Simulation summary

crystal & system & functional & remark & dispersion (1 s.d.) of oxygen 1s core-level shifts among 28 sites [eV] \\
\hline
amorphous In-Ga-Zn oxide (In:Ga:Zn = 3:1:2) & hydroxyl's O at interstitial H (charge -1; with two electrons trapped on metals) & LAK ΔSCF on r²SCAN geometries & a learned potential made the glass; most sites may ionize in a larger cell; some sites aren't minima in HSE06; some sites include a lasting rearrangement of the glass; most sites are probably less stable than at charge +1 & 0.47 \\